RhNi4Cu4 in No. 139, (001) surface plane, 3.5 Å film
functional: r²SCAN
total magnetic moment per atom: 0.4 Bohr magnetons per atom

BaPt4In6 in No. 187, lead atom occupying an indium lattice site (12-fold site), 1 in 18
functional: optB88-vdW
density of states within about 0.4 eV of the Fermi energy: 0.366 states/eV per atom

ScPtGe in Pnma
functional: HSE06
density of states within about 0.4 eV of the Fermi energy: 0.290 states/eV per atom

Sc6Zr2Ag in No. 189, (10-10) surface plane, 21.8 Å film
functional: WC
WF: 2.8 eV

TiIrSi in Pnma, W substituting for Ti, 1 in 8
functional: r2SCAN+SOC
remark: doubtful: it includes the strain energy of another functional's geometry
substitution energy E_sub: 1.8 eV

Au5Zn2Al2 in No. 12, (001) surface plane, 20.7 Å film
functional: r²SCAN
average nearest-neighbor distance ⟨dNN⟩: 2.592 Å
slab thickness d between the centres of the outermost atoms: 18.84 Å
min. internuclear distance: 2.510 Å

monoclinic Y2O3 in No. 12, scandium atom occupying an yttrium lattice site (site 1 of 3), 1 in 18
functional: PBEsol
calculated largest energy gap near the Fermi level: 4.007 eV
calculated E_gap (HOMO-LUMO): 4.007 eV
experiment: undoped Y2O3 (cubic, Ia-3): band gap = 5.6 eV

Fe6Co2PdNi3 in P2/m, neutral Ni-on-Fe antisite (next to 3 Co, 4 Fe, 3 Ni and 2 Pd), 24-atom cell
functional: PBEsol
remark: doubtful
spin polarization ratio near the Fermi energy: -36.79 %